First-principles data

We ran DFT-LDA on a (100)-oriented surface of Ag$_7$Cu$_2$ (space group C2/m, #12) (8.6 Å thick layer) (remark: doubtful: it includes the strain energy of another functional's geometry) and found that its surface energy γ is 1.54 J/m^2. When the (11-20) surface of K6O2Se (space group P-31m) (10.3 Å film) is calculated with MACE-MPA-0 (machine-learned potential), the surface energy γ is 0.23 J/m^2. We ran HSE on a (10$\bar{1}$0)-oriented surface of Sc$_3$RhAl$_3$Si$_2$ (space group P$\bar{6}$2m, #189) (22.8 Å thick layer) (remark: doubtful: it includes the strain energy of another functional's geometry) and found that its surface energy γ is 1.56 J/m^2. We ran r²SCAN on a (11$\bar{2}$0)-oriented surface of La$_2$RhSe (space group R$\bar{3}$m, #166) (8.2 Å thick layer) and found that its surface energy γ is 0.96 J/m^2. When the (010) surface of CaTa2O6 (space group C2/m) (3.8 Å film) is calculated with GGA-PBEsol, the surface energy γ is 0.83 J/m^2. When a (110)-oriented surface of Ca$_3$Mg$_4$Sc (space group P4/mmm, #123) (10.7 Å thick layer) is calculated with PET-OMAD-S (machine-learned potential), the surface energy γ is 0.61 J/m^2. When a (10$\bar{1}$0)-oriented surface of V$_2$Fe$_3$Si (space group P6$_3$/mmc, #194) (8.0 Å thick layer) is calculated with GGA-PBEsol (remark: doubtful), the surface energy γ is 3.14 J/m^2. We ran GGA-PBEsol on the (110) surface of NbNiCuAl (space group F-43m) (8.5 Å film) and found that its surface energy γ is 2.04 J/m^2. We ran r²SCAN on a (101)-oriented surface of CaTaGe (space group P4/nmm, #129) (3.6 Å thick layer) and found that its surface energy γ is 1.66 J/m^2. When a (110)-oriented surface of VTiSi$_4$ (space group F222, #22) (4.0 Å thick layer) is calculated with rMS-RPBEl (remark: doubtful: it includes the strain energy of another functional's geometry), the surface energy γ is 1.93 J/m^2. When a (10$\bar{1}$0)-oriented surface of FeCo$_3$Pd$_2$ (space group P$\bar{3}$m1, #164) (9.0 Å thick layer) is calculated with r2SCAN+rVV10 (remark: doubtful: it includes the strain energy of another functional's geometry), the surface energy γ is 2.17 J/m^2. We ran MACE-MPA-0 (machine-learned potential) on the (11-20) surface of KScO2 (space group P63/mmc) (6.4 Å film) and found that its surface energy γ is 0.76 J/m^2. We ran r²SCAN on the (100) surface of GdZnAsO (space group P4/nmm) (7.9 Å film) and found that its surface energy γ is 1.00 J/m^2. We ran GGA-PBEsol on the (001) surface of Ba2NiO4 (space group I4/mmm) (6.4 Å film) and found that its surface energy γ is 0.31 J/m^2. When the (110) surface of Ti4NiZn (space group P4/mmm) (8.4 Å film) is calculated with SevenNet-0 (machine-learned potential), the surface energy γ is 1.66 J/m^2. We ran DFT-LDA on a (100)-oriented surface of V$_5$Mo$_2$ (space group C2/m, #12) (13.4 Å thick layer) (remark: doubtful: it includes the strain energy of another functional's geometry) and found that its surface energy γ is 3.32 J/m^2. We ran GGA-PBEsol on the (010) surface of PtAu4Ag (space group Cmc21) (22.1 Å film) (remark: doubtful: the cells may differ in a second way, such as a distortion that only some of them made, so their differences needn't come from the stated change) and found that its surface energy γ is 1.25 J/m^2. We ran WC on a (110)-oriented surface of TiS (space group I4$_1$md, #109) (11.3 Å thick layer) (remark: doubtful: it includes the strain energy of another functional's geometry) and found that its surface energy γ is 1.77 J/m^2. When a (10$\bar{1}$0)-oriented surface of Ti$_2$InN (space group P6$_3$/mmc, #194) (5.3 Å thick layer) is calculated with SevenNet-l3i5 (machine-learned potential), the surface energy γ is 1.54 J/m^2. When a (11$\bar{2}$0)-oriented surface of Co$_4$NiCu (space group P3m1, #156) (3.7 Å thick layer) is calculated with EAM (force field), the surface energy γ is 2.17 J/m^2. When a (100)-oriented surface of Tl$_4$InBr$_5$ (space group I4/m, #87) (15.5 Å thick layer) is calculated with PET-MAD-S 1.6 (machine-learned potential), the surface energy γ is 0.12 J/m^2. When the (11-20) face of La1 Rb1 S2 (space group R-3m, no. 166) (4.3 Å film) is calculated with r²SCAN, the surface energy γ is 0.54 J/m^2. When a (110)-oriented surface of V$_2$MoCr (space group P4/mmm, #123) (8.4 Å thick layer) is calculated with HSE (remark: doubtful: it includes the strain energy of another functional's geometry), the surface energy γ is 3.04 J/m^2. We ran r²SCAN on a (100)-oriented surface of HfTi$_2$Si$_2$ (space group P4/mbm, #127) (10.3 Å thick layer) and found that its surface energy γ is 2.53 J/m^2.